Simulation summary

yttrium in place of an copper atom in amorphous Cu₅₀Ta₅₀, mean across local environments, one per site | RPBE on r2SCAN geometries (remark: the same calculation in r2SCAN missed its lab check; a learned potential made the glass; only 1 site gave a value; sites were chosen for an easy hop of the host's atom) | relative activation energy for vacancy hopping vs Cu (barrier difference less binding): -0.59 eV